Task: estimate the r2SCAN meta-GGA result for an Ag substitutional on Rh in cubic Laves phase LaRh<sub>2</sub> (on 1 of 16 sublattice sites) (remark: doubtful: the average over energy may be far from the value at the Fermi level itself, and can even change the other way).
Answer: density of states N(E) averaged over approximately E<sub>F</sub> ± 0.4 eV 0.569 states/eV per atom

Q: What does HSE06 hybrid DFT give for BaSrBiF<sub>2</sub> (space group I4mm, tetragonal)?
A: The density of states N(E) averaged over approximately E<sub>F</sub> ± 0.4 eV is 0.143 states/eV per atom.